Task: estimate the r2SCAN result for Li2Hf2Ti2O9 (P-3c1).
Answer: crystallographic density D_x 5.95 g/cm3, energy relative to competing phases 76 meV per atom and cohesive energy E_c 6.65 eV per atom